DFT results

1. InLiS (space group #12): MACE-MPA-0 (machine-learned potential) volume 26.6 Å³ per atom
2. Sr2PtO2S2 (space group #44), +1% [001] uniaxial strain: PBE volume 19.3 Å³ per atom